DFT results

| crystal | method | remark | top-to-bottom penetration barrier (Eb) from the as-landed adsorbed state [eV] | bottom-to-top penetration barrier (Eb) from the as-landed adsorbed state [eV] |
|---|---|---|---|---|
| lone Nb atom on a substrate-free h-BN monolayer having a single vacancy at an N site | r²SCAN+rVV10 | not checked against measurements; a trap on the path costs more to leave | 2.71 | 2.71 |